DFT results

r2SCAN ΔSCF on HSE06 geometries predicts that an O atom (bonded to 1 Si at 1.63 Å, 1 Al at 1.82 Å and 1 Hf at 2.23 Å; 0.2 Å into the amorphous HfO2 from the SiO2/HfO2 interface nearest the channel's lower face) in a stack of HfO2/SiO2 doped with Al on (001)-oriented Si (remark: atoms' shifts narrowly missed their lab check; one small model of the interface; includes this model's interface dipole) has an O 1s binding energy shift with respect to the average peak position within the amorphous SiO2 on the upper surface of the channel of 0.47 eV. PBEsol ΔSCF on r2SCAN geometries gives an O atom (bonded to 4 Hf at 2.15 to 2.40 Å; 4.3 Å into the monoclinic HfO2(010) from the electrode's outer plane) in a stack of TiN(001)/m-HfO2(010)/TiN(001) stack with 3.7 extra O atoms per nm² (remark: atoms' shifts narrowly missed their lab check; one small model of the interface; the shift's zero is unsure by a few tenths of an eV) a core-level shift (CLS) of O 1s from its mean binding energy in (010)-oriented monoclinic HfO2 between 3 and 5.5 Å from the metal of 0.24 eV, an initial-state contribution to the O 1s core-level shift relative to the mean line position 3 to 5.5 Å from the metal in monoclinic HfO2(010) of 0.31 eV and a ΔBE_final-state(O 1s) (reference: mean line in m-HfO2(010), 3–5.5 Å from the metal) of -0.07 eV. LAK ΔSCF on r2SCAN geometries predicts that a hydroxyl's O at interstitial H (charge -1; with two electrons trapped on metals) in amorphous InGaZnO4 of low density (5.53 g/cm³) (remark: a learned potential made the glass; without the cell's charged background, about 0.2 eV higher per unit of positive charge; some sites may ionize in a larger cell; some sites aren't minima in HSE06; most sites include a lasting rearrangement of the glass; most sites are probably less stable than at charge +1) has a mean O 1s binding energy of 32 sites minus that of all O atoms in the defect-free film of 1.15 eV, an E_b(O 1s, lowest of 32 sites) − E_b(O 1s, defect-free film mean) of 0.11 eV, a shift in O 1s core-electron binding energy (ΔCEBE) from the O average of the film without defects, maximum of 32 sites of 2.55 eV, a chemical shift of the O 1s binding energy with respect to its average in the defect-free film, averaged over the 5 O atoms bound to 1 Ga and 1 Zn of 1.47 eV, an average O 1s binding energy shift of the 3 O atoms coordinated by 2 In, with respect to the O average in the defect-free film of 0.59 eV and an average O 1s binding energy shift of the 3 O atoms coordinated by 3 In, with respect to the O average in the defect-free film of 0.76 eV. r2SCAN ΔSCF on HSE06 geometries predicts that an O atom (bonded to 2 Si at 1.64 to 1.81 Å and 1 Hf at 2.21 Å; 2.2 Å from the defect's centre; 1.8 Å into the amorphous SiO2 from the interface) at interstitial H (charge -1; 0.9 Å into the amorphous SiO2 from the interface) in a stack of amorphous HfO2 film on amorphous SiO2 (remark: atoms' shifts narrowly missed their lab check; one small model of the interface; includes this model's interface dipole) has an O 1s XPS peak shift toward higher binding energy from the average position inside the amorphous HfO2 before the defect is introduced of 1.42 eV. PBEsol ΔSCF on r2SCAN+rVV10 geometries gives an O atom (bonded to C, and to Al of the surface) of intact adsorbed acetylacetone (enol) on F-terminated amorphous Al2O3 (7.2 F nm⁻²) (adsorbed at an areal density of 0.90/nm²) (remark: not checked against measurements; one small patch, and a learned potential made the glass; the surface is metastable, as it has a lower form) an O 1s binding energy shift relative to O bonded to C in gas-phase acetylacetone of 1.24 eV. PBEsol ΔSCF on r2SCAN+rVV10 geometries predicts that an O atom (in O4Ru; bonded to Ru, and to Si of the surface) of reacted RuO4 (turned into CH3O4Ru (with CH3 from the slab, on Si)) on amorphous SiO2 with 2.1 OSiMe3 and 2.1 OH per nm² (adsorbed at an areal density of 0.69/nm²) (remark: not checked against measurements; one small patch, and a learned potential made the glass; the surface is metastable, as it has a lower form; other products may be lower) has an O 1s core-level shift (CLS) from the line of O bound to Ru in gas-phase RuO4 of -2.96 eV. PBEsol ΔSCF on HSE06 geometries predicts that an O atom (bonded to 2 Si at 1.64 to 1.67 Å with an angle of 139°; 0.6 Å into the amorphous SiO2 from the interface) in a stack of SiO2 on (111) silicon (remark: atoms' shifts narrowly missed their lab check; one small model of the interface) has a ΔE_B(O 1s) referenced to the average line position inside the a-SiO2 layer of -1.10 eV, an O 1s BE shift due to initial-state effects, relative to the average BE inside the a-SiO2 layer of 0.16 eV and a total minus initial-state O 1s core-level shift (both relative to the mean line inside the amorphous SiO2) of -1.26 eV. r2SCAN ΔSCF gives an O atom (of a hydroxyl; neighbours Zn at 2.06 Å (which has 4 O), In at 2.23 Å (6 O), In at 2.28 Å (5 O); H at 0.982 Å; 0.98 Å from the defect) at interstitial H (charge +1; as a hydroxyl; nearest metals In at 2.4 Å, Zn at 2.5 Å, In at 2.6 Å, Zn at 2.9 Å and In at 3.2 Å) in amorphous In-Zn oxide (In:Zn = 5:1) (remark: a learned potential made the glass; without the cell's charged background, about 0.2 eV higher per unit of positive charge) an O 1s chemical shift in binding energy, referenced to the average of all O sites in the defect-free film of 1.82 eV. r2SCAN ΔSCF on HSE06 geometries predicts that an O atom (bonded to 1 Si at 1.60 Å and 1 Al at 1.72 Å with an angle of 161°; 2.2 Å into the amorphous SiO2 from the SiO2/Al2O3 interface nearest the channel's upper face) in a stack of Al2O3-on-SiO2 dielectric stack on the (001) surface of silicon (remark: atoms' shifts narrowly missed their lab check; one small model of the interface) has an O 1s binding energy shift with respect to the average peak position within the amorphous SiO2 on the upper surface of the channel of -0.77 eV. RPBE ΔSCF on r2SCAN+rVV10 geometries gives an O atom (bonded to H and C, and to 2 Mo of the surface) of intact adsorbed iPrOH on Mo(110), with half a layer of O in threefold hollows (2×1) (coverage 0.89 per nm²) (remark: not checked against measurements) a core-level O 1s binding-energy shift (relative to O bonded to H and C in gaseous iPrOH, after adding the adsorbate-free surface's work function) of 0.02 eV. HSE06 ΔSCF on r2SCAN geometries gives an O atom (neighbours Zn at 1.99 Å (which has 4 O), In at 2.07 Å (4 O), In at 2.10 Å (6 O), Zn at 2.47 Å (4 O); 2.62 Å from the defect) at interstitial H (charge -1; as H on metal; nearest metals Zn at 1.7 Å, In at 2.0 Å, Zn at 2.4 Å, Ga at 3.2 Å and In at 3.2 Å) in amorphous In-Ga-Zn-O (In:Ga:Zn = 4:2:3) (remark: not checked against measurements; a learned potential made the glass; usually not the lowest form at this charge; without the cell's charged background, about 0.2 eV higher per unit of positive charge) an O 1s chemical shift in binding energy, referenced to the average of all O sites in the defect-free film of -0.45 eV. r2SCAN ΔSCF on r2SCAN+rVV10 geometries predicts that an O atom (bonded to C, and to 2 Ru of the surface) of intact adsorbed MeCHO on adsorbate-free Ru(0001) (adsorbed at an areal density of 0.99/nm²) (remark: not checked against measurements; at best metastable, as a reacted form is lower) has a core-level O 1s binding-energy shift (relative to O bonded to C in gaseous MeCHO, after adding the adsorbate-free surface's work function) of -2.48 eV, an initial-state part of the O 1s shift (relative to O bonded to C in gaseous MeCHO, after adding the adsorbate-free surface's work function) of 2.00 eV and a final-state (screening) part of the O 1s shift (relative to O bonded to C in gaseous MeCHO, after adding the adsorbate-free surface's work function) of -4.48 eV.